Computed values

## SnNiO₃ (space group R3c, #161)
r2SCAN+U results
largest altermagnetic splitting: 0.19 eV
mean altermagnetic splitting: 0.032 eV
lead of the best altermagnetic order over the best other: 5.3 meV per magnetic atom

## MnTiO(PO4) (space group C2/c)
r2SCAN+U results
largest altermagnetic splitting: 0.04 eV
mean altermagnetic splitting: 0.011 eV
lead of the best altermagnetic order over the best other: 1.5 meV per magnetic atom